Calculated properties

Task: estimate the r2SCAN result for titanium (Ti) in P63/mmc (stretched along [0001], otherwise unconstrained) (remark: in r2SCAN the structure is unstable, or nearly so, even before it's strained).
Answer: interatomic distance for the most elongated Ti–Ti neighbor pair under 0% tensile strain 2.872 Å, interatomic distance for the most elongated Ti–Ti neighbor pair under 1% tensile strain 2.888 Å, interatomic distance for the most elongated Ti–Ti neighbor pair under 2.5% tensile strain 2.913 Å, interatomic distance for the most elongated Ti–Ti neighbor pair under 5% tensile strain 2.955 Å, interatomic distance for the most elongated Ti–Ti neighbor pair under 7.5% tensile strain 2.997 Å and interatomic distance for the most elongated Ti–Ti neighbor pair under 10% tensile strain 3.040 Å